Crystal  Case  Functional  Remark  Result
a-InGaZnO (In:Ga:Zn = 1:4:1)  H atom (neighbours Ga at 1.59 Å (which has 3 O), Ga at 1.92 Å (5 O); nearest O at 2.46 and 2.57 Å) at an O vacancy holding one H (charge 0; as H on metal; the missing O was bonded to 1 In and 3 Ga; nearest metals Ga at 1.8 Å, Ga at 2.0 Å, Ga at 2.4 Å, In at 2.5 Å and Ga at 3.3 Å)  r²SCAN  a learned potential made the glass; this form is never the stable one in HSE06  site-projected s spin magnetisation (PAW sphere) 0.000 electrons
amorphous indium-gallium oxide (1:1 In:Ga)  In atom (neighbours O at 2.06, 2.11, 2.12, 2.28 and 2.37 Å; nearest metal In at 3.20 Å; 2.33 Å from the defect) at an O vacancy (charge +1; the missing O was bonded to 2 In and 1 Ga; nearest metals In at 2.1 Å, In at 2.3 Å, Ga at 3.3 Å, In at 3.4 Å and In at 3.6 Å)  LAK on r2SCAN geometries  a learned potential made the glass; it may ionize in a larger cell; this form is never the stable one in HSE06  site-projected s spin magnetisation (PAW sphere) 0.015 electrons; spin-up minus spin-down p occupancy of the atom's PAW sphere 0.004 electrons; d-projected spin population within the atomic PAW sphere 0.003 electrons
a-InGaZnO (In:Ga:Zn = 3:1:2)  Zn atom (neighbours O at 1.98, 2.00, 2.01 and 2.06 Å; H at 1.84 Å; nearest metal In at 2.91 Å; 1.84 Å from the defect) at interstitial H (charge 0; as H on metal; nearest metals Zn at 1.8 Å, In at 2.3 Å, In at 2.8 Å, Zn at 3.0 Å and Ga at 3.1 Å)  r²SCAN  a learned potential made the glass; the structure isn't a minimum in HSE06; this form is never the stable one in HSE06  site-projected s spin magnetisation (PAW sphere) -0.010 electrons; spin-up minus spin-down p occupancy of the atom's PAW sphere -0.005 electrons; d-projected spin population within the atomic PAW sphere 0.050 electrons
low-density non-crystalline InGaZnO4 (mass density 5.53 g/cm³)  In atom (neighbours O at 2.08, 2.12, 2.13, 2.15 and 2.25 Å; nearest metal Zn at 2.95 Å; 6.61 Å from the defect) at an O vacancy holding one H (charge 0; as H on metal; the missing O was bonded to 1 In, 1 Ga and 1 Zn; nearest metals Zn at 1.8 Å, In at 2.4 Å, Ga at 2.8 Å, In at 3.2 Å and Zn at 3.4 Å)  HSE06 on r2SCAN geometries  a learned potential made the glass; it may ionize in a larger cell; this form is never the stable one in HSE06  site-projected s spin magnetisation (PAW sphere) 0.001 electrons; spin-up minus spin-down p occupancy of the atom's PAW sphere 0.000 electrons; d-projected spin population within the atomic PAW sphere 0.000 electrons
amorphous Ga-Zn oxide (Ga:Zn = 1:1)  Zn atom (neighbours O at 1.90, 1.98 and 1.99 Å; nearest metal Zn at 2.91 Å; 1.93 Å from the defect) with the most spin in its sphere at an O vacancy (charge +1; the missing O was bonded to 1 Ga and 2 Zn; nearest metals Ga at 1.6 Å, Zn at 1.9 Å, Zn at 1.9 Å, Zn at 3.4 Å and Zn at 3.5 Å)  LAK on r2SCAN geometries  a learned potential made the glass; this form is never the stable one in HSE06  site-projected s spin magnetisation (PAW sphere) 0.055 electrons; spin-up minus spin-down p occupancy of the atom's PAW sphere 0.054 electrons; d-projected spin population within the atomic PAW sphere 0.004 electrons
a-InGaZnO (In:Ga:Zn = 1:2:1)  Zn atom (neighbours O at 1.91, 1.97, 2.05 and 2.12 Å; nearest metal In at 3.04 Å; 2.04 Å from the defect) at an O vacancy (charge +1; the missing O was bonded to 2 Ga and 1 Zn; nearest metals Ga at 1.7 Å, Zn at 2.0 Å, Ga at 2.6 Å, Zn at 3.4 Å and Ga at 3.5 Å)  LAK on r2SCAN geometries  a learned potential made the glass; this form is never the stable one in HSE06  site-projected s spin magnetisation (PAW sphere) 0.000 electrons; spin-up minus spin-down p occupancy of the atom's PAW sphere 0.005 electrons; d-projected spin population within the atomic PAW sphere 0.015 electrons
amorphous gallium-zinc oxide (5:1 Ga:Zn)  Ga atom (neighbours O at 1.84, 1.86, 1.86 and 1.86 Å; nearest metal Ga at 2.75 Å; 4.21 Å from the defect) at an O vacancy holding one H (charge 0; as H on metal; the missing O was bonded to 3 Ga; nearest metals Ga at 1.6 Å, Ga at 1.7 Å, Ga at 1.9 Å, Zn at 3.2 Å and Ga at 3.3 Å)  r²SCAN  a learned potential made the glass; this form is never the stable one in HSE06  site-projected s spin magnetisation (PAW sphere) 0.004 electrons; spin-up minus spin-down p occupancy of the atom's PAW sphere 0.003 electrons; d-projected spin population within the atomic PAW sphere 0.000 electrons
amorphous In-Ga oxide (In:Ga = 1:5)  O atom (neighbours Ga at 1.87 Å (which has 3 O), Ga at 1.92 Å (4 O), In at 2.19 Å (5 O); 2.37 Å from the defect) at an O vacancy (charge +1; the missing O was bonded to 1 In and 3 Ga; nearest metals Ga at 1.9 Å, Ga at 2.2 Å, Ga at 2.3 Å, In at 2.5 Å and Ga at 3.4 Å)  r²SCAN  a learned potential made the glass; this form is never the stable one in HSE06  site-projected s spin magnetisation (PAW sphere) 0.009 electrons; spin-up minus spin-down p occupancy of the atom's PAW sphere 0.045 electrons
amorphous indium-zinc oxide (1:1 In:Zn)  In atom (neighbours O at 2.07, 2.11, 2.13, 2.16 and 2.39 Å; H at 2.43 Å; nearest metal Zn at 2.99 Å; 2.43 Å from the defect) at interstitial H (charge 0; as H on metal; nearest metals Zn at 1.7 Å, In at 2.1 Å, In at 2.4 Å, In at 3.0 Å and In at 3.3 Å)  LAK on r2SCAN geometries  a learned potential made the glass; the structure isn't a minimum in HSE06; this form is never the stable one in HSE06  site-projected s spin magnetisation (PAW sphere) -0.003 electrons; spin-up minus spin-down p occupancy of the atom's PAW sphere -0.003 electrons; d-projected spin population within the atomic PAW sphere 0.001 electrons
amorphous gallium-zinc oxide (1:2 Ga:Zn)  Zn atom (neighbours O at 1.94, 1.95 and 2.01 Å; nearest metal Zn at 2.90 Å; 3.78 Å from the defect) at an O vacancy holding one H (charge 0; as H on metal; the missing O was bonded to 1 Ga and 3 Zn; nearest metals Zn at 1.7 Å, Zn at 1.9 Å, Zn at 2.3 Å, Ga at 2.7 Å and Zn at 3.3 Å)  LAK on r2SCAN geometries  a learned potential made the glass; this form is never the stable one in HSE06  site-projected s spin magnetisation (PAW sphere) 0.026 electrons; spin-up minus spin-down p occupancy of the atom's PAW sphere 0.027 electrons; d-projected spin population within the atomic PAW sphere 0.008 electrons
Ga2O3 in the amorphous state  Ga atom (neighbours O at 1.84, 1.86 and 1.89 Å; H at 1.81 Å; nearest metal Ga at 2.73 Å; 1.75 Å from the defect) at an O vacancy holding one H (charge 0; as H on metal; the missing O was bonded to 3 Ga; nearest metals Ga at 1.7 Å, Ga at 1.8 Å, Ga at 1.9 Å, Ga at 3.3 Å and Ga at 3.3 Å)  LAK on r2SCAN geometries  a learned potential made the glass; this form is never the stable one in HSE06  site-projected s spin magnetisation (PAW sphere) 0.015 electrons; spin-up minus spin-down p occupancy of the atom's PAW sphere 0.020 electrons; d-projected spin population within the atomic PAW sphere 0.013 electrons
a-InGaZnO (In:Ga:Zn = 1:3:6)  O atom (neighbours Ga at 1.88 Å (which has 3 O), Zn at 2.07 Å (4 O), Zn at 2.08 Å (4 O), In at 2.20 Å (5 O); 2.66 Å from the defect) at an O vacancy (charge +1; the missing O was bonded to 1 In, 1 Ga and 2 Zn; nearest metals Ga at 1.8 Å, In at 2.0 Å, Zn at 2.1 Å, Zn at 2.1 Å and Zn at 3.5 Å)  r²SCAN  a learned potential made the glass; this form is never the stable one in HSE06  site-projected s spin magnetisation (PAW sphere) 0.008 electrons; spin-up minus spin-down p occupancy of the atom's PAW sphere 0.056 electrons